First-principles data

RhTi3 (0 0 1) surface [Cmcm], 4.4 Å film by PBEsol+DMFT → max. long-lived d moment (PM state) 0.286 μB, instantaneous d-shell moment (maximum over sites) 1.703 μB, mass enhancement m*/m 1.233
Si3CSn2 (0 1 0) surface [Cm], 7.7 Å film by HSE06 hybrid DFT → theoretical E_g 0.0 eV
ZnRhSb [F-43m] by r2SCAN meta-GGA → heat of formation -0.4 eV per atom
hexagonal PdTe (10-10) surface, 14.4 Å film by GGA-PBEsol → DOS within ~0.2 eV of E_F 0.492 states/eV per atom
Ni2HfSi2 [I4/mmm], Ag-for-Ni substitution, 1 in 10 by DFT-LDA (remark: doubtful: it includes the strain energy of another functional's geometry) → substitutional energy 2.1 eV
InSnCrF6 [P3], sheet, 2 layers by LDA+U (remark: doubtful) → electron affinity 7.3 eV
UWC2 [Pnma], (100) surface, 11.2 Å film by HSE06 hybrid DFT → theoretical E_g 0.0 eV
CoPt4 [R-3m] by PBEsol+DMFT → max. long-lived d moment (PM state) 1.386 μB, instantaneous d-shell moment (maximum over sites) 1.824 μB, mass enhancement m*/m 2.111
InCuAgY (1 1 0) surface [F-43m], 9.5 Å film by HSE06 hybrid DFT → E_vac − E_F 3.7 eV
Zn11HfMg [P-1], Al-for-Zn substitution (next to 10 Zn), 1 in 22 by HSE06 hybrid DFT → substitutional energy 0.2 eV
NiPt2Ti3Si3 [Imm2], neutral Ti-on-Pt antisite, 36-atom cell by HSE06 hybrid DFT → theoretical E_gap (HOMO-LUMO) 0.018 eV, total magnetization of the cell 4 μB, largest atomic spin magnetic moment 1.265 μB
AlPt2Ba2 (10-10) surface [R-3m], 5.0 Å film by HSE06 hybrid DFT → theoretical E_g 0.0 eV
BaSr8Ca4 [I4/m], (100) surface, 22.1 Å film by r2SCAN+SOC (remark: doubtful: it includes the strain energy of another functional's geometry) → surface formation energy 0.5 J m-2
SiO2 [P-1], Mg-for-Si substitution (site 2 of 2), 1 in 12 by LAK → total magnetization of the cell 2 μB, largest atomic spin magnetic moment 0.461 μB
LiSbO3 (11-20) surface [R-3c], 5.2 Å film by MGGAC → electron affinity 5.3 eV
TlAuS2 [P4/mbm] by GGA-PBEsol → heat of formation -0.2 eV per atom
Si2GeSn (1 0 0) surface [Ama2], 10.0 Å film, hydrogen-capped by TPSS → IP 4.5 eV
Al4In3As5Sb2 [Cm] by HSE06 hybrid DFT → theoretical width of the largest electronic gap close to E_F 0.955 eV, theoretical E_gap (HOMO-LUMO) 0.955 eV
Sn2InSbTe5 [P21], Cd substituting for Sb, 1 in 4 by rVV10 → substitutional energy 0.2 eV
Ni4Zr3Ge4 [Immm] by r2SCAN meta-GGA → DOS within ~0.4 eV of E_F 0.406 states/eV per atom
RhIrFeSc [F-43m] by BEEF-vdW → DOS within ~0.2 eV of E_F 0.687 states/eV per atom, average Fermi velocity 2.654 10⁵ m/s, electron spin polarization in an energy window around E_F -61.13 %, largest atomic spin magnetic moment 3.188 μB
Ti4HfC5 [I4/mmm] by r2SCAN meta-GGA → length of lattice vector a 3.118 angstrom, c 21.93 angstrom
CoMo2W2 (0 1 0) surface [Cm], 4.7 Å film by HISS → DOS within ~0.2 eV of E_F 0.475 states/eV per atom, electron spin polarization in an energy window around E_F -10.99 %, largest atomic spin magnetic moment 1.915 μB
Cs2NaScH6 [Fm-3m], neutral H vacancy, 40-atom cell by SCAN+rVV10 (remark: doubtful: the cell isn't fully relaxed) → total magnetization of the cell 1 μB, largest atomic spin magnetic moment 0.240 μB